## cyclo[CCCH(O)CHCHCH]* → cyclo[CCCCH(O)CHCH]* + H* on Mo(321)
harmonic transition-state theory on RPBE//rev-vdW-DF2 results
log10 of the forward rate constant in s⁻¹ (200 °C): 3.6
log10 of the forward rate constant in s⁻¹ (300 °C): 5.3
log10 of the forward rate constant in s⁻¹ (400 °C): 6.5
log10 of the backward rate constant in s⁻¹ (300 °C, per site at unit coverages): 4.6

## reaction Al(MeCp)(CH3)* → Al(CH3)* + (MeCp)* on Al/Sc-terminated Al3Sc(111)
harmonic transition-state theory on rev-vdW-DF2 results
remark: this method missed its lab check on barriers; the saddle has no imaginary mode on a rigid slab
log10 of the forward rate constant in s⁻¹ (200 °C): 11.5
log10 of the forward rate constant in s⁻¹ (300 °C): 11.7
log10 of the forward rate constant in s⁻¹ (400 °C): 11.9
log10 of the backward rate constant in s⁻¹ (300 °C, per site at unit coverages): 4.0

## step in which adsorbed Si2H6 and adsorbed I react to give adsorbed SiH3SiH2 and adsorbed HI on Cu(111)
harmonic transition-state theory on optB88-vdW//rev-vdW-DF2 results
remark: the same calculation in rev-vdW-DF2 missed its lab check on barriers; an adsorbate has partly split; close to its periodic image, so may depend on the cell's size; only an estimate, as no saddle converged
log10 of the forward rate constant in s⁻¹ (200 °C, per site at unit coverages): -2.8
log10 of the forward rate constant in s⁻¹ (300 °C, per site at unit coverages): 0.0
log10 of the forward rate constant in s⁻¹ (400 °C, per site at unit coverages): 1.9

## the reaction TiCpCl3* + SiI3* → TiCpCl2* + SiClI3* on Si-terminated TiSi(210) (axes b < c < a)
harmonic transition-state theory on rev-vdW-DF2 results
remark: this method missed its lab check on barriers; an adsorbate has partly split; a lower path, on which other bonds change too, may exist; a much lower path may exist; further bonds break past the saddle
log10 of the forward rate constant in s⁻¹ (200 °C, per site at unit coverages): 0.2
log10 of the forward rate constant in s⁻¹ (300 °C, per site at unit coverages): 2.3
log10 of the forward rate constant in s⁻¹ (400 °C, per site at unit coverages): 3.7
log10 of the backward rate constant in s⁻¹ (300 °C, per site at unit coverages): 3.2

## SiHCH3(a) → CH3(a) + SiH(a) at the Si-terminated NiSi2(111) surface
harmonic transition-state theory on r2SCAN+rVV10//rev-vdW-DF2 results
remark: the same calculation in rev-vdW-DF2 missed its lab check on barriers
log10 of the forward rate constant in s⁻¹ (200 °C): -1.5
log10 of the forward rate constant in s⁻¹ (300 °C): 0.9
log10 of the forward rate constant in s⁻¹ (400 °C): 2.7
log10 of the backward rate constant in s⁻¹ (300 °C, per site at unit coverages): -1.3

## reaction Ir(acac)(CO)2* → Ir(CH3C(O)CC(CH3)O)(CO)2* + H* on Ir(111) precovered with 5.0 O per nm², 1.61 nm² cell, acac: acetylacetonate
harmonic transition-state theory on RPBE//rev-vdW-DF2 results
log10 of the forward rate constant in s⁻¹ (200 °C): -6.1
log10 of the forward rate constant in s⁻¹ (300 °C): -2.9
log10 of the forward rate constant in s⁻¹ (400 °C): -0.6
log10 of the backward rate constant in s⁻¹ (300 °C, per site at unit coverages): -2.3
log10 of the reaction probability per collision from the gas (300 °C, if the layer doesn't block it): -19.3

## RhO(CH2CHCH2)* → RhO* + CH2CHCH2* on Rh(111)
harmonic transition-state theory on r2SCAN+rVV10//rev-vdW-DF2 results
remark: the same calculation in rev-vdW-DF2 missed its lab check on barriers; the slab's lower magnetic state isn't used
log10 of the forward rate constant in s⁻¹ (200 °C): 5.8
log10 of the forward rate constant in s⁻¹ (300 °C): 7.0
log10 of the forward rate constant in s⁻¹ (400 °C): 7.8
log10 of the backward rate constant in s⁻¹ (300 °C, per site at unit coverages): 10.2

## reaction Ru(acac)2* + H* → Ru(acac)* + Hacac* on Ru/Si-terminated CsCl-type RuSi(110), Hacac: acetylacetone (enol), acac: acetylacetonate
harmonic transition-state theory on RPBE//rev-vdW-DF2 results
remark: the surface itself rearranges; the barrier may be too low, as DFT didn't follow the whole path; DFT didn't follow the whole path
log10 of the forward rate constant in s⁻¹ (200 °C, per site at unit coverages): 3.8
log10 of the forward rate constant in s⁻¹ (300 °C, per site at unit coverages): 5.5
log10 of the forward rate constant in s⁻¹ (400 °C, per site at unit coverages): 6.7
log10 of the backward rate constant in s⁻¹ (300 °C, per site at unit coverages): 3.1

## elementary step NH3* → NH2* + H* on O-covered Ru(0001) with 7.9 preadsorbed O atoms per nm², 1.02 nm² surface supercell
harmonic transition-state theory on RPBE//rev-vdW-DF2 results
log10 of the forward rate constant in s⁻¹ (200 °C): -3.8
log10 of the forward rate constant in s⁻¹ (300 °C): -0.8
log10 of the forward rate constant in s⁻¹ (400 °C): 1.4
log10 of the backward rate constant in s⁻¹ (300 °C, per site at unit coverages): 6.0
log10 of the reaction probability per collision from the gas (300 °C, if the layer doesn't block it): -10.6

## the reaction Al(CH3CH(CH2)CH3)3Cl* + Cu* → Al(CH3CH(CH2)CH3)2Cl* + Cu(CH3CH(CH2)CH3)* on Al-terminated θ-CuAl2(001)
harmonic transition-state theory on optB88-vdW//rev-vdW-DF2 results
remark: the same calculation in rev-vdW-DF2 missed its lab check on barriers; the surface itself rearranges; the saddle is only one stage's, and another may be higher; DFT didn't follow the whole path; the saddle is mainly another motion than the bond's breaking
log10 of the forward rate constant in s⁻¹ (200 °C, per site at unit coverages): 7.8
log10 of the forward rate constant in s⁻¹ (300 °C, per site at unit coverages): 8.8
log10 of the forward rate constant in s⁻¹ (400 °C, per site at unit coverages): 9.5

## CoCl2* + SiH3* → CoCl* + SiH3Cl* on Co(0001)
harmonic transition-state theory on r2SCAN+rVV10//rev-vdW-DF2 results
remark: the same calculation in rev-vdW-DF2 missed its lab check on barriers; no saddle was found on the path; a reactant or product has no intact minimum
log10 of the forward rate constant in s⁻¹ (200 °C, per site at unit coverages): -10.9
log10 of the forward rate constant in s⁻¹ (300 °C, per site at unit coverages): -6.2
log10 of the forward rate constant in s⁻¹ (400 °C, per site at unit coverages): -2.9

## reaction Al(N(CH3)2)2* → Al(N(CH3)2)* + N(CH3)2* on Al-terminated γ-TiAl(110)
harmonic transition-state theory on RPBE//rev-vdW-DF2 results
log10 of the forward rate constant in s⁻¹ (200 °C): 4.4
log10 of the forward rate constant in s⁻¹ (300 °C): 6.2
log10 of the forward rate constant in s⁻¹ (400 °C): 7.5
log10 of the backward rate constant in s⁻¹ (300 °C, per site at unit coverages): 12.0

## the reaction cyclo[CH(SiH3)CHCHCHCH]* → cyclo[CH(SiH2)CHCHCHCH]* + H* on Si-terminated MnP-type RhSi(011) (axes b < a < c)
harmonic transition-state theory on optB88-vdW//rev-vdW-DF2 results
remark: the same calculation in rev-vdW-DF2 missed its lab check on barriers; a pose with a barely broken bond is lower; the barrier may be too low, as DFT didn't follow the whole path; it probably has a faster way to split
log10 of the forward rate constant in s⁻¹ (200 °C): 12.0
log10 of the forward rate constant in s⁻¹ (300 °C): 12.2
log10 of the forward rate constant in s⁻¹ (400 °C): 12.4

## reaction Me-amd* → CH3NC(CH3)NCH2* + H* on Ni/Si-terminated NiSi(111), Me-amd: N,N'-dimethylacetamidinate
harmonic transition-state theory on optB88-vdW//rev-vdW-DF2 results
remark: the same calculation in rev-vdW-DF2 missed its lab check on barriers
log10 of the forward rate constant in s⁻¹ (200 °C): 0.1
log10 of the forward rate constant in s⁻¹ (300 °C): 2.3
log10 of the forward rate constant in s⁻¹ (400 °C): 3.9
log10 of the backward rate constant in s⁻¹ (300 °C, per site at unit coverages): 0.6

## surface reaction TiBr4* + SiCl3* ⟶ TiBr3* + SiBrCl3* on the Si-terminated C54-TiSi2(111) slab
harmonic transition-state theory on r2SCAN+rVV10//rev-vdW-DF2 results
remark: the same calculation in rev-vdW-DF2 missed its lab check on barriers; close to its periodic image, so may depend on the cell's size; further bonds break past the saddle
log10 of the forward rate constant in s⁻¹ (200 °C, per site at unit coverages): -6.7
log10 of the forward rate constant in s⁻¹ (300 °C, per site at unit coverages): -3.4
log10 of the forward rate constant in s⁻¹ (400 °C, per site at unit coverages): -1.0
log10 of the backward rate constant in s⁻¹ (300 °C, per site at unit coverages): 1.6

## reaction W((CH3)3CN)2(N(CH3)2)2* → W(CH3C(CH2)(CH3)N)((CH3)3CN)(N(CH3)2)2* + H* on W(110)
harmonic transition-state theory on RPBE//rev-vdW-DF2 results
log10 of the forward rate constant in s⁻¹ (200 °C): 7.1
log10 of the forward rate constant in s⁻¹ (300 °C): 8.2
log10 of the forward rate constant in s⁻¹ (400 °C): 8.9
log10 of the backward rate constant in s⁻¹ (300 °C, per site at unit coverages): 2.6
log10 of the reaction probability per collision from the gas (300 °C): -9.9

## dissociation of adsorbed HBr into adsorbed Br and H on Si-terminated NbSi2(10-12)
harmonic transition-state theory on r2SCAN+rVV10//rev-vdW-DF2 results
remark: the same calculation in rev-vdW-DF2 missed its lab check on barriers; the saddle is mainly another motion than the bond's breaking
log10 of the forward rate constant in s⁻¹ (200 °C): 11.7
log10 of the forward rate constant in s⁻¹ (300 °C): 11.8
log10 of the forward rate constant in s⁻¹ (400 °C): 11.9
log10 of the backward rate constant in s⁻¹ (300 °C, per site at unit coverages): -3.9
log10 of the reaction probability per collision from the gas (300 °C): -0.5

## the reaction Ti(HBr)(NH2)Br* → Ti(NH2)Br* + HBr* on N/Ti-terminated TiN(100)
harmonic transition-state theory on RPBE//rev-vdW-DF2 results
remark: freeing the products takes more than this barrier; a reactant or product has no intact minimum
log10 of the forward rate constant in s⁻¹ (200 °C): 12.1
log10 of the forward rate constant in s⁻¹ (300 °C): 12.3
log10 of the forward rate constant in s⁻¹ (400 °C): 12.4

## reaction SiCl* → Cl* + Si* on Mo/Si-terminated tetragonal MoSi2(110)
harmonic transition-state theory on r2SCAN+rVV10//rev-vdW-DF2 results
remark: the same calculation in rev-vdW-DF2 missed its lab check on barriers; an earlier saddle may be higher
log10 of the forward rate constant in s⁻¹ (200 °C): 10.4
log10 of the forward rate constant in s⁻¹ (300 °C): 10.7
log10 of the forward rate constant in s⁻¹ (400 °C): 11.0
log10 of the backward rate constant in s⁻¹ (300 °C, per site at unit coverages): 7.9

## dissociation of adsorbed CH3N(CH2)CH3 into CH3N(CH2)CH2* and H* on Al-terminated RuAl(100)
harmonic transition-state theory on optB88-vdW//rev-vdW-DF2 results
remark: the same calculation in rev-vdW-DF2 missed its lab check on barriers
log10 of the forward rate constant in s⁻¹ (200 °C): -1.3
log10 of the forward rate constant in s⁻¹ (300 °C): 1.1
log10 of the forward rate constant in s⁻¹ (400 °C): 2.8
log10 of the backward rate constant in s⁻¹ (300 °C, per site at unit coverages): 0.7

## reaction Al(C2H5)2* + TiCpCl3* → Al(C2H5)2Cl* + TiCpCl2* on Al-terminated Al3Ti(110)
harmonic transition-state theory on r2SCAN+rVV10//rev-vdW-DF2 results
remark: the same calculation in rev-vdW-DF2 missed its lab check on barriers; may include the slab's own magnetism; a lower minimum lies just before the saddle
log10 of the forward rate constant in s⁻¹ (200 °C, per site at unit coverages): 11.1
log10 of the forward rate constant in s⁻¹ (300 °C, per site at unit coverages): 11.0
log10 of the forward rate constant in s⁻¹ (400 °C, per site at unit coverages): 11.0

## reaction Ta(N(CH3)2)(NH)* → Ta(N(CH3)2)* + NH* on N-terminated ε-TaN(10-11)
harmonic transition-state theory on rev-vdW-DF2 results
remark: this method missed its lab check on barriers; the saddle has no imaginary mode on a rigid slab
log10 of the forward rate constant in s⁻¹ (200 °C): 5.2
log10 of the forward rate constant in s⁻¹ (300 °C): 6.7
log10 of the forward rate constant in s⁻¹ (400 °C): 7.7
log10 of the backward rate constant in s⁻¹ (300 °C, per site at unit coverages): 8.0

## reaction AlH(N(CH3)2)2* → Al(N(CH3)2)2* + H* on Al/Rh-terminated RhAl(110)
harmonic transition-state theory on r2SCAN+rVV10//rev-vdW-DF2 results
remark: the same calculation in rev-vdW-DF2 missed its lab check on barriers
log10 of the forward rate constant in s⁻¹ (200 °C): 12.4
log10 of the forward rate constant in s⁻¹ (300 °C): 12.7
log10 of the forward rate constant in s⁻¹ (400 °C): 12.9
log10 of the backward rate constant in s⁻¹ (300 °C, per site at unit coverages): 13.1
log10 of the reaction probability per collision from the gas (300 °C): 0.0

## the reaction Ir(C2H4)* → Ir* + C2H4* on Al/Ir-terminated IrAl(110)
harmonic transition-state theory on RPBE//rev-vdW-DF2 results
remark: no saddle was found on the path
log10 of the forward rate constant in s⁻¹ (200 °C): -3.0
log10 of the forward rate constant in s⁻¹ (300 °C): -0.1
log10 of the forward rate constant in s⁻¹ (400 °C): 1.9
log10 of the backward rate constant in s⁻¹ (300 °C, per site at unit coverages): 6.7